At the HSE06 on r2SCAN+rVV10 geometries level, an M-phase (P21/c) Hf0.5Zr0.5O2 (-101) film with 8 layers of metal ions and vacuum on both sides (Hf/Zr/Hf/Zr plane sequence, 1 O replaced per side per 35 Å² cell, with 2 F for every O removed) (remark: this method missed its lab check; the k-mesh can miss a band edge) shows an ionisation energy from the bulk band edge (mean of both faces) of 9.46 eV.
According to one-shot HSE06 on r2SCAN+rVV10 orbitals and geometries, a free-standing (110) film of 8 cation layers cut from tetragonal (P42/nmc) HfO2 (indexed on a 3.6 × 3.6 × 5.2 Å cell, with 2 × (O replaced by 2 F) on each face per 26 Å² cell) (remark: this method missed its lab check; it may have no barrier to the lower form; only metastable; the k-mesh can miss a band edge) has an IP (bulk VBM, higher-vacuum-level side) of 8.90 eV and an ionization energy from the bulk VBM at the surface with the lower vacuum level of 8.87 eV.